Simulation summary

With r2SCAN, we obtain for CaY3CuAu3Si4 (space group C2/m) a shear elastic modulus of 50 GPa and an elastic modulus (E) of 129 GPa.

Calculations on La3SiN4 (space group I4/mcm) with r2SCAN yield a shear elastic modulus of 67 GPa and an elastic modulus (E) of 173 GPa.

With r2SCAN, we obtain for Zr3Rh4Si4 (space group Immm) a shear elastic modulus of 96 GPa and an elastic modulus (E) of 248 GPa.

Calculations on Sr3Ir8Ge7Si (space group Amm2) with r2SCAN yield a shear elastic modulus of 58 GPa and an elastic modulus (E) of 148 GPa.